B_Ga-O_N in α-gallium(III) nitride (charge +1, atom: B with 3 N at 1.53 to 1.54 Å, part of the defect) was studied in r2SCAN, where its ground-state partial charge on boron from Bader analysis equals 2.20 e.
A B atom (in BCl; bonded to Cl, and to 2 O of the surface) of reacted BCl3 (split into BCl (on O) and 2 × Cl (on Zn)) on hydroxylated wz-ZnO(0001) (5.6 μ-OH nm⁻²) (coverage = 0.92/nm2) was studied in r2SCAN on r2SCAN+rVV10 geometries (remark: the slab has an unscreened polarization field; other products may be lower), where its initial-state Bader charge of B (no core hole) equals 2.27 e, its QTAIM charge of B in the presence of the core hole, including the hole's charge equals 1.65 e and its core-hole-induced increase in the adsorbate's Bader electron count (overestimates CT) equals 0.90.
Within r2SCAN, B_i diffusion in copper dialuminide (CuAl2) in I4/mcm (highest TS for [001] diffusion, B coordination: 4 Al + 2 Cu) is found to have a Bader charge on B of -2.31 e and a B Bader volume of 17.2 Å^3.
N_B in boron nitride (BN) in F-43m (q = 0) was studied in r2SCAN, where its average net Bader charge of 3 boron atoms at a distance of 2.9 Å from the defect centre equals 2.21 e.
A B atom (bonded to 2 Cl, and to 2 Cu of the surface) of intact adsorbed BCl2 on bare Cu(111) (coverage 1.14 per nm²) was studied in r2SCAN on r2SCAN+rVV10 geometries, where its initial-state Bader charge of B (no core hole) equals 1.11 e, its QTAIM charge of B in the presence of the core hole, including the hole's charge equals -0.06 e and its core-hole-induced increase in the adsorbate's Bader electron count (overestimates CT) equals 1.33.
A B atom (bonded to 3 Cl, and to O of the surface) of intact adsorbed BCl3 on hydroxylated α-Al2O3(0001), with 15.3 bridging OH per nm² (coverage 0.73 per nm²) was studied in r2SCAN on r2SCAN+rVV10 geometries (remark: a bond of the surface opens), where its initial-state Bader charge of B (no core hole) equals 2.13 e, its QTAIM charge of B in the presence of the core hole, including the hole's charge equals 0.95 e and its core-hole-induced increase in the adsorbate's Bader electron count (overestimates CT) equals 0.44.
B_Si-F_C in 4H-carborundum (4H polytype, charge +2, on the Si site with 4 C at 1.88 to 1.89 Å and the C site with 4 Si at 1.88 to 1.90 Å, atom: B with 3 C at 1.63 to 1.64 Å, part of the defect) was studied in r2SCAN, where its ground-state partial charge on boron from Bader analysis equals 1.82 e.
Within r2SCAN, B on Ga's site next to a vacancy of Ga in zinc-blende GaAs in F-43m (charge -3, atom: B with 4 As at 2.13 to 2.19 Å, part of the defect) is found to have a ground-state partial charge on boron from Bader analysis of 0.20 e.
B on Si's site at the stacking fault on (110) in WSi2 in I4/mmm (with a shift of 1/4[1-11]) was studied in r2SCAN, where its Bader charge on B at the site closest to the fault plane equals -0.54 e, its dNN(B), site closest to fault plane equals 2.393 Å, its Bader charge on B in the bulk-like region far from the fault equals -0.55 e, its nearest-neighbor distance of B far from the fault equals 2.376 Å and its defect relaxation volume away from the fault, in the bulk-like region equals -5.0 Å^3.
Within r2SCAN, boron trapped by the silicon vacancy in titanium disilicide (TiSi2) in Fddd (B coordinated by 3 Si and 3 Ti) is found to have a Bader charge on B of -1.79 e and a B Bader volume of 14.9 Å^3.
Interstitial B atom at a coherent twin interface on the (111) plane of platinum (Pt) in Fm-3m was studied in r2SCAN, where its Q_Bader(B), lowest-energy fault site equals 0.61 e, its shortest interatomic distance from B at its lowest-energy position in the fault equals 2.084 Å, its Bader charge on B in the bulk-like region far from the fault equals 0.65 e, its nearest-neighbor distance of B far from the fault equals 2.077 Å and its defect relaxation volume away from the fault, in the bulk-like region equals 9.2 Å^3.
A B atom (in B2H5; bonded to 4 H and B) of the adsorbed product of the step Si-H* + B2H6 → Si-B2H5* + H2 on H/Si(100)-(2×1) (1 ML, one H per dimer atom) (coverage = 0.85/nm2) was studied in r2SCAN on r2SCAN+rVV10 geometries (remark: the product may have lower forms; less sure, as electrons probably drifted into a level that the hole pulls down), where its QTAIM charge of B in the presence of the core hole, including the hole's charge equals -0.10 e and its core-hole-induced increase in the adsorbate's Bader electron count (overestimates CT) equals 0.46.
Within r2SCAN, substitutional boron on an tantalum site in a-TaN (site-averaged) (remark: a learned potential made the glass) is found to have a Bader charge of B of 1.90 e, a Bader volume of B of 3.3 Å^3, a B magmom of 0.0 μB and a nearest-neighbour distance from B of 1.45 Å.
Within r2SCAN on r2SCAN+rVV10 geometries, a B atom (in BCl2; bonded to 2 Cl, and to N of the surface) of reacted BCl3 (split into BCl2 (on N and Si) and Cl (on Si)) on bare (0001) β-Si3N4 (coverage = 0.67/nm2) (remark: the surface is metastable, as it has a lower form; other products may be lower) is found to have an initial-state Bader charge of B (no core hole) of 2.13 e.
Within r2SCAN on r2SCAN+rVV10 geometries, a B atom (bonded to 3 Cl) of gaseous boron trichloride (BCl3) (isolated gas-phase molecule) is found to have an initial-state Bader charge of B (no core hole) of 2.07 e and a QTAIM charge of B in the presence of the core hole, including the hole's charge of 0.66 e.
B_i diffusion in Ti2AlC in P63/mmc (at the highest-energy saddle point for 3D diffusion, B coordinated by 1 C and 2 Ti) was studied in r2SCAN, where its Bader charge on B equals -0.46 e and its B Bader volume equals 9.7 Å^3.